At the DFT (r2SCAN) level, rhombohedral ZnMnNiY (R3m, rhombohedral) shows a softest optical mode frequency at q = 0 (negative if unstable) of 96.51 cm-1.
At the DFT (PBEsol) level, cubic SnNi3N (Pm-3m, cubic) (+3% biaxial strain in (111), no Poisson relaxation) shows a softest optical mode frequency at q = 0 (negative if unstable) of -68.82 cm-1.
According to DFT (r2SCAN), monoclinic Sn3Pb3Se2Te4 (C2/m, monoclinic) has a softest optical mode frequency at q = 0 (negative if unstable) of -34.71 cm-1.
According to vdW-DF-cx, trigonal H2Cd2O3 (P-3m1, trigonal) has a softest optical mode frequency at q = 0 (negative if unstable) of 81.11 cm-1.